r2SCAN+U predicts that monoclinic ZnW2O6 (space group Cc, monoclinic) has a m_e* of 2.10 m_e.